First-principles data

Crystal & Case & Method & Remark & Result \\
\hline
the aqueous cleavage of the Si-O bond of SiF3-OAl(OH)3⁻ (a cluster model of a silicate of Al) by water & 3 further explicit waters, in pure water, associative path & ωB97M-V/SMD//B3LYP-D4 & this method missed its lab check; includes the metal's uptake of water; the metal may hold too few waters; forms with a further bridge, which can be much lower, were left out & Gibbs energy of the reactant complex relative to the separated reactants (25 °C) 6.9 kJ/mol; Gibbs energy of the first transition state relative to the separated reactants (Si-O forms, 25 °C) 20.9 kJ/mol; Gibbs energy of the first intermediate relative to the separated reactants (adduct, 25 °C) 14.3 kJ/mol; Gibbs energy of the second transition state relative to the separated reactants (H transfer, 25 °C) 31.7 kJ/mol; Gibbs energy of the second intermediate relative to the separated reactants (adduct, 25 °C) 7.2 kJ/mol; Gibbs energy of the third transition state relative to the separated reactants (H transfer, 25 °C) 18.7 kJ/mol \\
scission of the Si-N bond of Si(NH$_2$)$_3$-NH$_2$ (a Si3N4 model cluster) by OH⁻ in aqueous solution & no extra explicit waters, [etchant] = 1 mol/L, by an associative mechanism & ωB97M-V/C-PCM//B3LYP-D4 & this method missed its lab check; with so few waters the separated reactants lie too high, so the etchant seems too reactive & Gibbs energy of the reactant complex relative to the separated reactants (25 °C) 8.7 kJ/mol; Gibbs energy of the first transition state relative to the separated reactants (Si-O forms, 25 °C) 37.6 kJ/mol; Gibbs energy of the intermediate relative to the separated reactants (adduct, 25 °C) -3.2 kJ/mol; Gibbs energy of the second transition state relative to the separated reactants (Si-N breaks and H transfer, 25 °C) 47.0 kJ/mol; Gibbs energy of the product complex relative to the separated reactants (25 °C) -63.4 kJ/mol \\
Si–N scission by H$_3$PO$_4$(aq) at Si(NH$_2$)$_2$-NH in cyclo-Si(NH$_2$)$_2$NH(SiH$_2$NH)$_3$ (Si3N4 cluster model) & associative pathway, 3 additional explicit waters, etchant concentration 1 mol/L & ωB97M-V/C-PCM//B3LYP-D4 & this method missed its lab check & Gibbs energy of the reactant complex relative to the separated reactants (25 °C) -6.6 kJ/mol; Gibbs energy of the first transition state relative to the separated reactants (Si-O forms, 25 °C) 30.6 kJ/mol; Gibbs energy of the first intermediate relative to the separated reactants (adduct, 25 °C) -24.4 kJ/mol; Gibbs energy of the second transition state relative to the separated reactants (H transfer, 25 °C) -21.1 kJ/mol; Gibbs energy of the second intermediate relative to the separated reactants (adduct, 25 °C) -25.4 kJ/mol; Gibbs energy of the third transition state relative to the separated reactants (Si-N breaks, 25 °C) -8.1 kJ/mol \\
aqueous cleavage of the Si-H bond of SiH3-H by F⁻ with NH4⁺ & associative mechanism, 3 additional explicit waters, preformed etchant complex at 1 mol/L & ωB97M-V/C-PCM//B3LYP-D4 & this method missed its lab check & Gibbs energy of the reactant complex relative to the separated reactants (25 °C) 31.0 kJ/mol; Gibbs energy of the first transition state relative to the separated reactants (Si-F forms, 25 °C) 59.7 kJ/mol; Gibbs energy of the intermediate relative to the separated reactants (adduct, 25 °C) 51.3 kJ/mol; Gibbs energy of the second transition state relative to the separated reactants (Si-H breaks and H transfer, 25 °C) 84.7 kJ/mol; Gibbs energy of the product complex relative to the separated reactants (25 °C) -35.2 kJ/mol \\
HF$_2$⁻ attack on a MoO$_2$(OH)-OMoO$_2$OH cluster representing MoO$_3$ with Mo–O bond rupture in aqueous medium & explicit solvation by 3 further H2O, 1 mol dm⁻³ etchant, mechanism in which the metal first coordinates the new ligand & PBE0-D3(BJ)/SMD//B3LYP-D4 & this method missed its lab check; includes the metal's uptake of water; the metal may hold too few waters; forms with a further bridge, which can be much lower, were left out & Gibbs energy of the reactant complex relative to the separated reactants (25 °C) -12.5 kJ/mol \\
cleavage of the Si–O bond by aqueous F⁻ in the SiF$_3$-OSi(OH)$_3$ cluster model of SiO$_2$ & 1 additional explicit water molecule(s), etchant 1 mol/L, associative pathway & ωB97M-V/SMD//B3LYP-D4 & this method missed its lab check; with so few waters the separated reactants lie too high, so the etchant seems too reactive & Gibbs energy of the reactant complex relative to the separated reactants (25 °C) -19.3 kJ/mol; Gibbs energy of the first transition state relative to the separated reactants (Si-F forms, 25 °C) -18.4 kJ/mol; Gibbs energy of the first intermediate relative to the separated reactants (adduct, 25 °C) -76.8 kJ/mol; Gibbs energy of the second transition state relative to the separated reactants (Si-O forms, 25 °C) -56.7 kJ/mol; Gibbs energy of the second intermediate relative to the separated reactants (adduct, 25 °C) -66.6 kJ/mol; Gibbs energy of the third transition state relative to the separated reactants (Si-O breaks and H transfer, 25 °C) -6.4 kJ/mol \\
H$_2$O$_2$-induced oxidation in water of the Si–Ge linkage in a Si(GeH$_3$)(OH)$_2$–GeH$_3$ cluster representing SiGe & no additional explicit waters, 1 M etchant, concerted oxidation & ωB97M-V/SMD//B3LYP-D4 & this method missed its lab check & Gibbs energy of the reactant complex relative to the separated reactants (25 °C) 25.2 kJ/mol; Gibbs energy of the transition state relative to the separated reactants (Si-O forms, Ge-O forms, Si-Ge breaks, O-O breaks and H transfer, 25 °C) 132.9 kJ/mol; Gibbs energy of the product complex relative to the separated reactants (25 °C) -460.8 kJ/mol \\
wet acid-etch step in which aqueous H$_3$O⁺ hydrolyses the Si-O bond of Si(C$_2$H$_5$)(CH$_3$)$_2$-OSiH$_3$ (silylated oxide or low-k film cluster model) & 3 more waters included explicitly, 1 mol dm⁻³ etchant, proceeds directly with no adduct & PBE0-D3(BJ)/SMD//B3LYP-D4 & this method missed its lab check; probably too high, as the hydronium must stay beside the bond & Gibbs energy of the reactant complex relative to the separated reactants (25 °C) 29.9 kJ/mol; Gibbs energy of the transition state relative to the separated reactants (Si-O forms, Si-O breaks and 2 H transfers, 25 °C) 103.7 kJ/mol; Gibbs energy of the product complex relative to the separated reactants (25 °C) 46.1 kJ/mol \\
reaction of H$_3$O⁺(aq) with the SiO$_2$ model cluster Si(OH)F$_2$-OSiH$_3$ that hydrolyzes the Si–O bond & no extra explicit waters, [etchant] = 1 mol/L, by an associative mechanism & ωB97M-V/SMD//B3LYP-D4 & this method missed its lab check; with so few waters the separated reactants lie too high, so the etchant seems too reactive & Gibbs energy of the reactant complex relative to the separated reactants (25 °C) 11.7 kJ/mol; Gibbs energy of the first transition state relative to the separated reactants (Si-O forms and H transfer, 25 °C) 94.6 kJ/mol; Gibbs energy of the intermediate relative to the separated reactants (adduct, 25 °C) 58.9 kJ/mol; Gibbs energy of the second transition state relative to the separated reactants (Si-O breaks and H transfer, 25 °C) 91.3 kJ/mol; Gibbs energy of the product complex relative to the separated reactants (25 °C) 47.5 kJ/mol \\
aqueous cleavage of the Si-O bond of Si(OPO(OH)2)(OSiH3)2-OSiH3 (a cluster model of SiO2) by H3PO4 & associative pathway, 3 additional explicit waters, etchant concentration 1 mol/L & ωB97M-V/SMD//B3LYP-D4 & this method missed its lab check & Gibbs energy of the reactant complex relative to the separated reactants (25 °C) -8.3 kJ/mol \\
bond-breaking attack by two HF on the Si–C bond of the low-k SiOCH model cluster Si(OH)$_2$F–CH$_3$ in water & associative mechanism, 3 additional explicit waters, preformed etchant complex at 1 mol/L & PBE0-D3(BJ)/SMD//B3LYP-D4 & this method missed its lab check & Gibbs energy of the reactant complex relative to the separated reactants (25 °C) 14.9 kJ/mol; Gibbs energy of the first transition state relative to the separated reactants (Si-F forms, 25 °C) 59.2 kJ/mol; Gibbs energy of the first intermediate relative to the separated reactants (adduct, 25 °C) 41.1 kJ/mol; Gibbs energy of the second transition state relative to the separated reactants (Si-F forms and 2 H transfers, 25 °C) 103.9 kJ/mol; Gibbs energy of the second intermediate relative to the separated reactants (adduct, 25 °C) 42.4 kJ/mol; Gibbs energy of the third transition state relative to the separated reactants (Si-C breaks and H transfer, 25 °C) 144.5 kJ/mol \\
reaction of H$_2$SO$_5$ with Si(OH)F-Si in aqueous solution (Si-Si bond oxidation, (100)-like edge of a Si10 cage cluster capped with H) & nonconcerted oxidation, 3 additional explicit H₂O, 1 M preformed etchant complex & PBE0-D3(BJ)/SMD//B3LYP-D4 & this method missed its lab check & Gibbs energy of the reactant complex relative to the separated reactants (25 °C) 11.1 kJ/mol; Gibbs energy of the first transition state relative to the separated reactants (Si-O forms and H transfer, 25 °C) 65.3 kJ/mol; Gibbs energy of the intermediate relative to the separated reactants (adduct, 25 °C) 59.8 kJ/mol; Gibbs energy of the second transition state relative to the separated reactants (Si-O forms, Si-Si breaks, O-O breaks and H transfer, 25 °C) 65.6 kJ/mol; Gibbs energy of the product complex relative to the separated reactants (25 °C) -490.0 kJ/mol \\